{"compound": "PtBa₂O₂F₂", "space_group": "I4/mmm, No. 139", "method": "the learned potential PET-MAD, at its own relaxed structure and not DFT's", "average atomic volume calculated with a machine-learning force field (MLFF) [Å³ per atom]": 17.49, "MLIP formation energy [eV atom⁻¹]": -2.691, "MLIP-predicted energy above the convex hull of competing phases [meV/atom]": 196}